Simulation summary

- near-interface Si dangling bond with three O back-bonds at SiO$_{2}$/Si(110), 4.3 Å into the amorphous SiO2 from interface 2, total charge 0, reaction: Si-H + H′2 → Si-H′ + HH′: HISS + transition-state theory with a kT/h prefactor (remark: one path at one site in one model; a doubtful saddle; an unconfirmed saddle; the same calculation in HSE06 missed its lab check) log10 of the forward rate constant (s⁻¹) from the ZPE-corrected barrier at 125 °C -20.6, log10 of the forward rate constant (s⁻¹) from the ZPE-corrected barrier at 400 °C -6.7, base-10 logarithm of the reverse rate constant (s⁻¹) including zero-point energy at 125 °C -21.9, base-10 logarithm of the reverse rate constant (s⁻¹) including zero-point energy at 400 °C -7.4